Simulation summary

NaCl-type strontium selenide
functional: PET-OMAD-S (machine-learned potential)
longitudinal speed of sound in a polycrystal: 4.046 km/s
transverse speed of sound in a polycrystal: 2.398 km/s
elastic Debye temperature: 255.2 K

rock-salt potassium hydride
functional: PBEsol
longitudinal speed of sound in a polycrystal: 4.425 km/s
transverse speed of sound in a polycrystal: 2.712 km/s
elastic Debye temperature: 318.1 K

B4 zinc oxide, +1% biaxial strain parallel to (0001)
functional: PBEsol
longitudinal speed of sound in a polycrystal: 5.850 km/s
transverse speed of sound in a polycrystal: 2.662 km/s
elastic Debye temperature: 391.3 K
experimental value: unstrained ZnO (P63mc): longitudinal speed of sound = 6.4 km/s (300 K), transverse speed of sound = 2.86 km/s (298 K); unstrained ZnO (wurtzite, P63mc): Debye temperature = 416 K (extrapolated to 0 K)

cubic ordered Ba$_{0.75}$Sr$_{0.25}$Cl$_{2}$ [No. 221]
functional: PBEsol
longitudinal speed of sound in a polycrystal: 3.843 km/s
transverse speed of sound in a polycrystal: 1.942 km/s
elastic Debye temperature: 207.5 K

full-Heusler LuPd$_{2}$Pb
functional: PET-OMAD-S (machine-learned potential)
longitudinal speed of sound in a polycrystal: 3.254 km/s
transverse speed of sound in a polycrystal: 1.360 km/s
elastic Debye temperature: 171.7 K

fcc Ir [Fm-3m]
functional: PET-OMAD-S (machine-learned potential)
longitudinal speed of sound in a polycrystal: 5.675 km/s
transverse speed of sound in a polycrystal: 3.382 km/s
elastic Debye temperature: 462.1 K
experimental value: longitudinal speed of sound = 5.38 km/s (298 K), transverse speed of sound = 3050 m/s (fcc), Debye temperature = 425 K (fcc, 0 K)

zinc-blende ZnSe [F-43m]
functional: PBEsol
longitudinal speed of sound in a polycrystal: 4.418 km/s
transverse speed of sound in a polycrystal: 2.333 km/s
elastic Debye temperature: 275.4 K
experimental value: longitudinal speed of sound = 4.58 km/s, transverse speed of sound = 2.46 km/s, Debye temperature = 276 K

trigonal VNbC [No. 156], constrained to the TaNbC lattice
functional: PBEsol
longitudinal speed of sound in a polycrystal: 5.737 km/s
transverse speed of sound in a polycrystal: 3.156 km/s
elastic Debye temperature: 437.5 K